Calculated properties

Calculations on hexagonal Ba(BF₄)(PF₆) (P6̄2m, no. 189) with r2SCAN yield an electron mass (in the ab plane) of 0.69 m_e and an electron mass (along c) of 0.60 m_e.
Calculations on orthorhombic RbLiLa₂S₄ (Cmcm, no. 63) with r²SCAN+rVV10 yield an electron mass (along a) of 0.43 m_e, an electron mass (along b) of 0.90 m_e and an electron mass (along c) of 2.2 m_e.
With r²SCAN+U, we obtain for NaLiNi2F6 (R3) an electron mass (in the ab plane) of 8.3 m_e and an electron mass (along c) of 5.1 m_e.
With r2SCAN, we obtain for tetragonal CsK₂ZnH₅ (I4/mcm, no. 140) an electron mass (in the ab plane) of 0.68 m_e and an electron mass (along c) of 0.58 m_e.